DFT results

Calculations on AlSi2Te6 in C2/c, No. 15 with r²SCAN+rVV10 yield an elastic tensor component C46 of -0.3 GPa.
Calculations on a-FeCrBC (atomic ratio Fe:Cr:B:C = 63:5:25:7) with r²SCAN (remark: a learned potential made the glass; the density missed its lab check) yield a mean coordination by solid-angle shells of 11.615 and a mean bond length by solid-angle shells of 2.398 Å.
Calculations on interstitial aluminum (Al_i) in rutile tin dioxide (optimal growth conditions for forming the defect) with r²SCAN with HSE06 band edges (remark: further charges may be stable) yield a formation energy in the +1 charge state with the Fermi level at the valence band maximum of 0.11 eV.
With r²SCAN+rVV10, we obtain for the 197Au Mössbauer spectrum of Rb4Au6S5 in P-62c a QS(Au) of -5.46 mm/s, an EFG V_zz (Au) of -51.1 ×10²¹ V/m² and an Au-site field-gradient asymmetry parameter of 0.21.
With r²SCAN + spin-orbit coupling, we obtain for MnGa2MoO8 in Cmmm, No. 65 an orbital moment per Mn atom for M ∥ [0.28 1 0] of -0.016 Bohr magnetons and an orbital magnetic moment of manganese with spins along [4 −1 0] of -0.018 Bohr magnetons.
With r²SCAN + spin-orbit coupling, we obtain for ScMn2B6 in Immm, No. 71 a magnetocrystalline anisotropy energy per unit volume of 0.22 MJ/m³.
Calculations on Mg2Ir2AgZn5 in P4/mbm, No. 127 with r²SCAN yield an EFG V_zz (Ir) of -10.7 ×10²¹ V/m² and an Ir-site field-gradient asymmetry parameter of 0.37.
With r²SCAN + spin-orbit coupling, we obtain for TlCr2Se4 in P2/m a Tl orbital moment for magnetization along the b axis of 0.004 Bohr magnetons and an orbital moment per Tl atom for M ∥ [1 0 0.09] of 0.004 Bohr magnetons.